crystal	system	functional	remark	result
antiferrodistortive strontium titanate	defect pair of a H interstitial defect and an Al substitutional on Ti (Hᵢ–Al_Ti), charge 0, C1 but nearly Cs symmetry	PBEsol at r2SCAN's lattice	the perfect host has unstable modes in r2SCAN	length of the defect's H-O bond 0.990 Å; d(H···O) from the defect H to the closest acceptor it faces 1.836 Å; mean separation of the defect's aluminum atom from 6 neighbouring oxygen atoms 1.924 Å
reaction Ni(CH2CHCH2)(Cp)* → Ni(CH2CHCH)(Cp)* + H* on Ni/Si-terminated NiSi(111) precovered with 2.6 H per nm²	1.16 nm² cell	rev-vdW-DF2	this method missed its lab check on clean surfaces' barriers; the layer rearranges into a higher form than its reference, and a lower one may exist; the surface itself rearranges	E_TS − E_IS, with the adsorbed reactant as initial state 1.12 eV
monoclinic zirconia	defect pair of a Ta substitutional on Zr and a Mg substitutional on Zr (TaZr–MgZr), charge -1, atom: Mg with 7 O at 2.01 to 2.61 Å, part of the defect	r²SCAN	-	ground-state Bader charge of Mg 1.71 e
vapor-phase ligand metathesis of RuCl₄ with Zn(C₂H₅)₂ giving Ru(C₂H₅)Cl₃ and Zn(C₂H₅)Cl	-	PW6B95-D3(BJ) on a saddle from the learned potential OrbMol-v2	not checked against measurements; DFT didn't confirm this saddle; a ground state's spin is unsure	E_el(TS) − ΣE_el(isolated reactants) for the singlet path -29.3 kJ/mol
substitutional Sb at the Si site 2.6 Å below the Si/Ti-terminated Ti₅Si₃(0001) surface	-	BEEF-vdW on rescaled rev-vdW-DF2 geometries	the same calculation in rev-vdW-DF2 missed its lab check on pure metals	energy change on replacing one silicon atom with antimony drawn from gaseous SbH₃ less 3/2 H₂, the removed atom going to solid silicon -0.23 eV; segregation energy ΔE_seg referenced to a like site 5.1 Å beneath the surface (negative values favour this site) -0.03 eV
the reaction Si2H6* → 2 SiH3* on Si-terminated NbSi2(10-12) precovered with 9.1 Cl per nm²	1.53 nm² cell	RPBE//rev-vdW-DF2	the layer has a lower arrangement that the search missed; the surface itself rearranges; counts from the reactant's rearranged layer; the top may be too high, as its layer is in a higher form than the reactant's; the search may have missed a lower arrangement of the layer; may include a further rebuilding of the surface; getting through the layer probably has a higher barrier; only an estimate, as no saddle converged	E_TS relative to the gas-phase reactant 2.78 eV
gaseous Co(CH3N(CH3)NH)Cl	-	PW6B95-D3(BJ)//ωB97X-D3(BJ)	-	energy of the S = 1/2 state relative to the S = 3/2 state 27.5 kJ/mol
a-GaZnO (Ga:Zn = 1:2)	O atom (bonded to 2 Ga and 1 Zn; 3.83 Å from the defect) at interstitial H (charge -1; as a hydroxyl; nearest metals Zn at 2.3 Å, Zn at 2.4 Å, Zn at 2.6 Å, Zn at 2.7 Å and Ga at 3.0 Å)	LAK on r2SCAN geometries	such values missed their lab check; a learned potential made the glass; metals trap two of the electrons, and in HSE06 such forms are almost never as stable as charge +1; includes a lasting rearrangement of the glass	nuclear quadrupole coupling constant C_Q of ¹⁷O 4.73 MHz
otherwise H-covered Si(110)	reaction C2H2(g) → C2H2* (addition to dangling bonds; one C atom bonds to each site) at two top atoms that face each other across a trough (bare Ge and bare Ge), 1.25 nm² cell	r2SCAN+rVV10	-	shorter of the two new C-Ge bond distances in the product 1.97 Å; product C–Ge distance for the longer of the two bonds formed in the reaction 1.97 Å
the reaction Ni(CH2CHCH2)(Cp)* → Ni(CH2CHCH)(Cp)* + H* on Al/Ni-terminated NiAl(110) precovered with 2.1 CH3CH(CH2)CH3 per nm²	0.94 nm² cell	RPBE//rev-vdW-DF2	-	E_TS relative to the gas-phase reactant 2.16 eV; TS energy shift, covered minus clean surface, gas-referenced 0.59 eV
acid hydrolysis of the Ge–H bond in GeH₃-H by aqueous H₃O⁺	3 further explicit waters, etchant at 1 mol/L, direct path with no adduct	PBE0-D3(BJ)/SMD//B3LYP-D4	this method missed its lab check; ωB97M-V's barriers for Ge and SiGe are far above those from measured etch rates	effective activation Gibbs energy at 25 °C (maximum rise above the lowest preceding minimum, reactants included) 139.3 kJ/mol; log10(k_Eyring/s⁻¹) per bond at 25 °C with 1 mol/L etchant -11.6
the reaction SiH3CH3* → CH3* + SiH3* on Co/Si-terminated CoSi(100) precovered with 3.2 Me-amd per nm²	1.56 nm² cell, Me-amd: N,N'-dimethylacetamidinate	rev-vdW-DF2	this method missed its lab check on clean surfaces' barriers; the layer has a lower arrangement that the search missed; the clean surface was searched harder than the layer; the clean surface's cell may differ in width; the clean surface's value is doubtful	TS energy shift, covered minus clean surface, gas-referenced 1.12 eV
H-terminated diamond(111) (one H per surface C atom)	band of the antisymmetric Hf-N stretch of N bonded to two C and Hf (mixed with the torsion of CH3 bonded to N; skeletal bend at N bonded to two C and Hf; 2 modes per cell) at the reacting site after the step C-H* + Hf(NMe2)4 → C-Hf(NMe2)3* + HNMe2, 0.9 nm² cell	r2SCAN+rVV10	not checked against measurements; the product may have lower forms; less sure, as it couples to atoms that were held	infrared intensity I_⊥ (per cell, field perpendicular to the surface plane) 1.5 km/mol
isolated germanium adatom supported on monolayer hexagonal BN	-	transition-state theory on r2SCAN+rVV10	this method missed its lab check on barriers	hopping rate per path in the easiest direction at 25 °C 9.4e+06 s⁻¹; hopping rate per path in the easiest direction at 100 °C 1.4e+08 s⁻¹; hopping rate per path in the easiest direction at 250 °C 2.9e+09 s⁻¹; hopping rate per path in the easiest direction at 400 °C 1.5e+10 s⁻¹
substitutional Nb on the Ru site in amorphous Ru₅₀Ti₅₀	mean over sites	RPBE on r2SCAN geometries	not checked against measurements; a learned potential made the glass; sites were chosen for an easy hop of the host's atom	solute–vacancy binding energy for an adjacent Ru vacancy (positive = attraction) -0.20 eV
gaseous In(SH)3	name: tris(sulfanyl)indium	binary-encounter-Bethe (BEB) theory on G0W0 levels//ωB97X-D3(BJ)	not checked against measurements	electron impact energy at maximum σ_ion 64 eV
a-GaZnO (Ga:Zn = 1:5)	Zn atom (bonded to 4 O; 3.71 Å from the defect) at an O vacancy holding one H (charge -1; as H on metal; the missing O was bonded to 2 Ga and 1 Zn; nearest metals Ga at 1.4 Å, Ga at 1.6 Å, Zn at 1.7 Å, Zn at 3.2 Å and Zn at 3.3 Å)	r²SCAN	such values missed their lab check; a learned potential made the glass; it may ionize in a larger cell; metals trap two of the electrons, and in HSE06 such forms are almost never as stable as charge +1	⁶⁷Zn quadrupole coupling constant (C_Q) -24.2 MHz; asymmetry parameter η of the electric field gradient tensor 0.73
CaMgSi₂O₆ in non-crystalline form	one He atom, at one cell's bottleneck, in a ring of 3 Ca, 1 Mg, 2 Si and 6 O atoms, centred 1.56 Å from the nearest atom of the undisturbed glass, closest contact He to O 2.15 Å	r2SCAN+rVV10	a learned potential made the glass; bonds of the glass change	jump length across the barrier 5.6 Å; max net atomic shift over the hop (glass atoms only) 0.3 Å; single-hop migration barrier from the shallower site (coarser settings) 0.29 eV; single-hop migration barrier from the deeper site (coarser settings) 0.92 eV
one CO molecule on suspended monolayer 1H-MoS₂ with a single-ring hole, three Mo and three S columns in top view removed	chemisorbed	rev-vdW-DF2 on r2SCAN+rVV10 geometries	one such state, which may not be the lowest	net spin magnetisation 2 μB
SiCl* + H* -> HCl* + Si* step on the Co(0001) slab	-	harmonic transition-state theory on optB88-vdW//rev-vdW-DF2	the same calculation in rev-vdW-DF2 missed its lab check on barriers; the path's real top is probably higher; only an estimate, as no saddle converged	log10 of the forward rate constant in s⁻¹ at 200 °C, per site at unit coverages -6.3; log10 of the forward rate constant in s⁻¹ at 300 °C, per site at unit coverages -2.8; log10 of the forward rate constant in s⁻¹ at 400 °C, per site at unit coverages -0.3; 300 °C reverse rate constant per site at unit coverages, log10(k/s⁻¹) 10.4
all-amorphous HfO₂-on-In₂O₃ stack	added N atom (bonded to 1 In at 2.07 Å and 3 Hf at 2.12 to 2.23 Å; 1.6 Å into the amorphous HfO2 from the interface) at an O vacancy with 2 N in place of 2 O beside it (charge +6; 1.3 Å into the amorphous In2O3 from the interface) in a stack	PBEsol ΔSCF on HSE06 geometries	atoms' shifts narrowly missed their lab check; one small model of the interface; includes a wider rearrangement of the stack; an unsure alignment; atoms move off their sites	N 1s BE vs. amorphous In₂O₃ VBM (calibrated to one measured line) 395.09 eV
gas-phase reaction SiCl(CH₃)(OCH₃)₂ + CH₃OH → SiCl(OCH₃)₃ + CH₄	-	PW6B95-D3(BJ)//ωB97X-D3(BJ)	the same calculation in ωB97M-V missed its lab check on activation energies	enthalpic barrier at 298 K from infinitely separated reactants along the singlet reaction path 152.2 kJ/mol
In in the symmetric tilt Σ3(112)/[1-10] GB of fcc Rh	substituting on the most compressed Rh site, one solute atom per 0.71 nm²	r²SCAN	this method missed its lab check	E_seg relative to a substitutional site in bulk Rh (negative if bound) 0.15 eV
uncovered (111) face of iridium	surface Ir atom (bonded to 9 Ir, and to C of the adsorbate; 0.1 Å above the adsorbate-free surface's top heavy atom) beside intact adsorbed RuCp2, coverage 0.98 per nm²	r2SCAN ΔSCF on r2SCAN+rVV10 geometries	its lab check passed, but had no case like this; partly dissociated, with a bond stretched by over 18%; at best metastable, as a reacted form is lower	BE(Ir 4f7/2) relative to the Fermi edge with single-line experimental calibration 60.50 eV; ΔBE(Ir 4f7/2) vs. the substrate peak -0.31 eV; initial-state contribution to the Ir 4f7/2 core-level shift relative to the substrate peak -0.43 eV; screening component of the substrate-referenced iridium 4f7/2 binding-energy shift 0.12 eV